{"formula": "Sc3Co6AlIn2", "sg": "#12", "xc": "BEEF-vdW", "formation energy per atom [eV atom⁻¹]": -0.3}